First-principles data

- tetragonal Cu2As (P4/nmm, no. 129), (0 0 1)-oriented surface, terminated by Cu over As: r²SCAN surface energy per unit area 0.70 J/m^2
- Mg3Ga2S6 (R3), (10-11) surface, ending in half a plane of Ga over S, from the bulk band edges: HSE conduction band minimum below the vacuum level 4.03 eV